Calculated properties

Fm-3m KCl(100) on R3m CsGeI3(11-20)
functional: r²SCAN+rVV10 with HSE06 band edges
barrier height for holes going from KCl to CsGeI3: -2.13 eV
barrier height for electrons going from CsGeI3 to KCl: 3.40 eV

P6_3mc AlN(10-10)/R-3m B6O(10-11), fit 2
functional: r²SCAN+rVV10 with HSE06 band edges
barrier height for holes going from AlN to B6O: -1.34 eV
barrier height for electrons going from B6O to AlN: 1.50 eV